DFT results

formula & case & functional & remark & result \\
\hline
Ru(0001), with a full layer of H in fcc hollows & O atom (in a molecule with no bond to the surface; bonded to C and Hf; O-C 1.39 Å, O-Hf 1.93 Å; one of 3 alike) of intact adsorbed Hf(OMe)4, coverage 0.99 per nm² & r²SCAN ΔSCF on r²SCAN+rVV10 geometries & its lab check passed, but had no case like this; the hole is probably overscreened in this small cell & O 1s binding energy (referenced to the Fermi level, calibrated to one measured line) 531.04 eV \\
SiH2Cl adsorbed on Ru/Si-terminated CsCl-type RuSi(110) precovered with 6.2 CO per nm² & 0.97 nm² cell & RPBE//rev-vdW-DF2 & the same calculation in rev-vdW-DF2 missed its lab check on clean surfaces & reaction energy to form it from the gases SiH$_{4}$, HCl and H$_{2}$ -0.82 eV; change in adsorption energy relative to the clean surface (positive = weaker binding) 0.69 eV \\
AlN(10$\bar{1}$0) surface passivated with one fluorine atom on every top-layer aluminum and one hydrogen atom on every top-layer nitrogen & etch step *Al + *NH2 + HBr(g) → *Al-Br + NH3(g) (HBr turning NH2 into NH3; once the site has reacted with 1 HBr), 0.93 nm² cell & r²SCAN+rVV10 & not checked against measurements; includes a rearrangement after desorption; includes the relief of any strain from the step before; the reference surface relaxed to a lower form & E$_{des}$ of the gaseous product -1.92 eV \\
(111) face of TiN with NH filling all positions of the missing next nitrogen layer & surface Ti atom (bonded to 5 N, and to O of the adsorbate; 1.1 Å below the adsorbate-free surface's top heavy atom; one of 3 alike) beside reacted CO2 (turned into CHNO2 (with NH from the slab, on Ti)), coverage 1.08 per nm² & PBEsol ΔSCF on r²SCAN+rVV10 geometries & its lab check passed, but had no case like this; an idealized termination; its calibration, in a metal, may not carry over; other products may be lower & Ti 2p3/2 binding energy (referenced to the Fermi level, calibrated to one measured line) 454.83 eV \\
a-InGaO (In:Ga = 2:1) & O atom (bonded to 3 In; 3.39 Å from the defect) at an O vacancy holding one H (charge -1; as H on metal; the missing O was bonded to 1 In and 2 Ga; nearest metals In at 1.5 Å, Ga at 2.1 Å, Ga at 2.1 Å, In at 3.2 Å and Ga at 3.4 Å) & r²SCAN & not checked against measurements; a learned potential made the glass; the structure isn't a minimum in HSE06; it may ionize in a larger cell; metals trap two of the electrons, and in HSE06 such forms are almost never as stable as charge +1; without the cell's charged background, about 0.2 eV higher per unit of positive charge; with the core hole its sign may differ & O 1s XPS binding energy shift (initial-state approximation) referenced to the mean of all O sites in the defect-free film -0.16 eV; initial-state O 1s core-level binding energy shift relative to the same atom in the defect-free structure -0.04 eV \\
unsupported 2-cation-layer Hf$_{0.5}$Zr$_{0.5}$O$_{2}$ (001) slab cleaved from the antipolar Pbca phase & indexed on a 10.0 × 5.2 × 5.1 Å cell, Hf and Zr in alternate planes, bare & HSE06 on r²SCAN+rVV10 geometries & not checked against measurements; the film left that phase as it relaxed, and what it became depends on the search & surface excess energy per unit area relative to the parent crystal, averaged over both sides 1.077 J m⁻²; energy measured from that of the bulk P21/c monoclinic structure 938.0 meV per cation; absolute difference in E$_{vac}$ between the top and bottom surfaces 0.00 eV \\
polar o-phase (Pca21) ZrO$_{2}$ (001) film with 6 layers of metal ions and vacuum on both sides & polar axis c, with 1 × (O replaced by N on the positive face and O replaced by F on the negative face) per 27 Å² cell & one-shot HSE06 on r²SCAN+rVV10 orbitals and geometries & not checked against measurements; rough, as the bare film leaves this phase & energy change from the bare film (per pair of charges put on the faces, taking up HF and NH3 and giving off H2O, negative if favorable) 2.491 eV \\
AlH(CH$_{3}$)$_{2}$I* dissociating to AlH(CH$_{3}$)$_{2}$* + I* on Al/Cu-terminated θ-CuAl$_{2}$(101) & - & rev-vdW-DF2 & the barrier may be far too high, as the path may not begin at the reactant's lowest pose & d$_{TS}$(Al-I), breaking bond 3.37 Å; transition-state imaginary-mode wavenumber with immobile slab atoms, sign dropped 66 cm^-1; q$_{ads}$(TS), net Bader charge -0.66 e; zero-point vibrational energy correction to the forward reaction barrier 0.01 eV \\
wurtzite GaN & Fe–S defect pair (Fe$_{\mathrm{Ga}}$–S$_{\mathrm{N}}$), charge 0, spin 2, about Cs symmetry, nucleus: Fe with 3 N at 1.97 to 2.05 Å and 1 S at 2.29 Å, part of the defect and with the most spin & HSE06 & transition-metal guests' couplings missed their lab check; the orbital term is left out, and may be large & ⁵⁷Fe hyperfine coupling constant A$_{1}$ (principal values A$_{1}$, A$_{2}$, A$_{3}$ in order of increasing magnitude) 2.26 MHz; principal component of the ⁵⁷Fe hyperfine tensor (second largest in magnitude) -13.9 MHz; largest-magnitude principal value of the ⁵⁷Fe hyperfine tensor -15.7 MHz; core polarisation contribution to the ⁵⁷Fe Fermi contact coupling -28.9 MHz \\
6-atom Ti nanocluster on bare Si-Co-Si-terminated CoSi$_{2}$(111) & lowest heaped or upright form & r²SCAN+rVV10 & the heaped form may be barely stable, or a saddle & shortest Ti-Ti distance in the cluster 2.65 Å; shortest adsorbate–Co(surface) distance 2.37 Å; total Bader charge of the cluster 4.49 e; Hirshfeld net spin population N↑ − N↓ of the cluster 6.6 Bohr magnetons; cluster–substrate binding energy excluding the relaxation of the detached cluster (positive = bound) 19.53 eV \\
RhH(CO)$_{4}$(ads) on O-precovered Rh(111) with an O areal density of 10.2 × 10^14 cm⁻² & 1.57 nm² cell & r²SCAN+rVV10//rev-vdW-DF2 & the same calculation in rev-vdW-DF2 missed its lab check on clean surfaces; it may split as it lands; a bond is so stretched that an adsorbate may be little more than its pieces; an adsorbed state may be short-lived; the clean surface was searched harder than the layer; the slab's lower magnetic state isn't used; the clean surface's cell may differ in width & change in adsorption energy relative to the clean surface (positive = weaker binding) 1.99 eV \\
interstitial H in amorphous SnO2 & 156-atom sample no. 3 & HSE06 & a learned potential made the glass; not checked against measurements; the RPA puts such levels lower in energy & (+1/-1) transition level below the conduction band minimum (most stable site for each charge state, hydride only for charge -1) -1.37 eV; defect level +1/-1 below E$_{C}$ (positive = below the CBM), with each charge state at its minimum-energy site -0.91 eV \\